Calculated properties

Calculations on neutral Ge on the Sn site (Ge_Sn) in ordered Sn₀.₁₂₅Ge₀.₂₅Si₀.₆₂₅ in #160 (32-atom cell, from the pure elements) with PBE yield a formation energy of -0.4 eV. With PBEsol, we obtain for a neutral Al vacancy (V_Al) (site 4 of 4) in InGaAl₄P₄As₂ in #5 (48-atom cell, from the pure elements) a formation energy of 4.3 eV. With PET-OMAD-S (machine-learned potential), we obtain for a neutral Ti vacancy (V_Ti) in ordered Zr₀.₅Ti₀.₅Si₂ in #38 (30-atom cell, from the pure elements) a formation energy of 3.1 eV. With r²SCAN, we obtain for a neutral As vacancy (V_As) (site 1 of 4) in ordered GaP₀.₂As₀.₈ in #8 (30-atom cell, from the pure elements) a formation energy of 3.7 eV. Calculations on a neutral O vacancy (V_O) (site 1 of 2) in ordered Mg₀.₅Zn₀.₅O in #65 (32-atom cell, from the pure elements) with SevenNet-l3i5+D3(BJ) (machine-learned potential) yield a formation energy of 5.2 eV. Calculations on a neutral S vacancy (site 6 of 8) in NbWMo2S8 in P3m1 (36-atom cell, from the pure elements) with rev-vdW-DF2 (remark: doubtful: it includes the strain energy of another functional's geometry) yield a formation energy of 3.4 eV. Calculations on a neutral C vacancy (site 4 of 4) in Hf2TaNbC4 in C2/m (32-atom cell, from the pure elements) with r²SCAN yield a formation energy of 1.5 eV. With r²SCAN, we obtain for a neutral Cd-on-Mg antisite in MgAg2Cd in Fm-3m (32-atom cell, from the pure elements) a formation energy of 0.4 eV. With PET-OMat-S (machine-learned potential), we obtain for a neutral Si vacancy (site 4 of 5) in GeSi5N8 in Pm (28-atom cell, from the pure elements) a formation energy of 11.2 eV. Calculations on neutral H at an interstitial site (Hᵢ) in ordered W₀.₅Mo₀.₅SeTe in #187 (24-atom cell, from the pure elements) with PET-OMat-S (machine-learned potential) (remark: doubtful: it includes the strain energy of another functional's geometry) yield a formation energy of 0.2 eV. With PET-OMAD-S (machine-learned potential), we obtain for a neutral Pt self-interstitial (Ptᵢ) in Pt₂Al₃ in #164 (30-atom cell, Al-rich) a formation energy of 2.2 eV. With r²SCAN, we obtain for a neutral H vacancy (V_H) in Li₂PtH₄ in #139 (28-atom cell, from the pure elements) a formation energy of 1.5 eV. Calculations on a neutral In vacancy (site 1 of 2) in In2GaP3 in P3m1 (24-atom cell, from the pure elements) with PBEsol (remark: doubtful) yield a formation energy of 3.8 eV. Calculations on a neutral Se vacancy (V_Se) in β-InSe (under +1.5% of biaxial strain in the (0001) plane, 32-atom cell, In-rich) with LDA (remark: doubtful: it includes the strain energy of another functional's geometry) yield a formation energy of 1.7 eV. Calculations on a neutral Si vacancy (V_Si) (4-fold site) in SrAuSi₃ in #107 (under +0.75% of biaxial strain in the (001) plane (on the ordered crystal's own axes), 25-atom cell, from the pure elements) with r2SCAN+D3(BJ) yield a formation energy of 0.5 eV. Calculations on a neutral As vacancy (V_As) in AgBiAsI in #160 (28-atom cell, from the pure elements) with PBE yield a formation energy of 0.7 eV.